DFT results

gallium interstitial near the heterointerface of an amorphous Al2O3 film on amorphous InGa3Zn2O8, 6.8 Å into the amorphous InGa3Zn2O8 from interface 1, bonded to 4 O at charge +3, bonded to 1 In + 3 O at charge +1, Fermi level at the VBM of amorphous InGa3Zn2O8, against α-Ga; HISS (remark: one site in one model; not converged with the cell's size; a hybrid's energy for a metal is a doubtful reference; not checked against measurements); ΔEf, charge state +3 -10.67 eV; ΔEf, charge state +1 -3.55 eV
a Si vacancy near the interface of SiO2 on Si(111), 3.8 Å into the Si from interface 2, at a site bonded to 4 Si, Fermi level at the VBM of Si, against Si; HSE06 (remark: one site in one model; not checked against measurements); ΔEf, charge state -2 5.98 eV
carbon interstitial (C_i) in the vicinity of the SiO2–4H-SiC(1-100) interface, 1.0 Å into the amorphous SiO2 from interface 1, bonded to 1 C + 1 O at charge +2, bonded to 1 O at charge -2, Fermi level at the VBM of 4H-SiC, against graphite; HSE06 (remark: one site in one model; includes a wider rearrangement of the stack; not checked against measurements); ΔEf, charge state +2 -0.08 eV
Cl_i defect in amorphous In-Ga oxide, cation ratio In:Ga = 3:1, mean across sites, EF at CBM, reservoir ½Cl2; HSE06 (relaxed in HSE06) (remark: a learned potential made the glass; not checked against measurements); ΔEf (charge -1) 0.02 eV